First-principles data

We ran r2SCAN on LiNbIrAl in F4̄3m and found that its theoretical energy gap is 0.28 eV.
When ScHfZr₁₄ in Amm2 is calculated with r2SCAN, the theoretical energy gap is 0.00 eV.
When Rb3K2ReO6 in C2/m is calculated with r2SCAN, the theoretical energy gap is 2.77 eV.
When C₄₀H₁₆Br₂N₈O₂ in C2 is calculated with HSE06, the theoretical energy gap is 1.60 eV.
When α-BaZr(PO₄)₂ in C2/m is calculated with GW (G0W0@r2SCAN), the theoretical energy gap is 7.55 eV.
When V₃Rh₄Ga in P2₁ is calculated with r2SCAN, the theoretical energy gap is 0.00 eV.
We ran HSE06 on Gd₂Si₂O₇ in P4₁2₁2 and found that its theoretical energy gap is 6.64 eV.
When Sr₆Ge₅N₂ in Pmmn is calculated with HSE06, the theoretical energy gap is 0.00 eV.
We ran HSE06 on ZrCu₂P₂ in P3̄m1 and found that its theoretical energy gap is 0.00 eV.
When Mn₃In₂Br₈ in C2/m is calculated with HSE06, the theoretical energy gap is 3.71 eV.
When β-AgIO₃ is calculated with r2SCAN+rVV10, the theoretical energy gap is 2.68 eV. When AgIO3 (Pca21) is measured, the band gap is 3.4 eV (approximate value).
When CaMg₅Sb₄ in P3̄m1 is calculated with GW (G0W0@r2SCAN), the theoretical energy gap is 1.17 eV.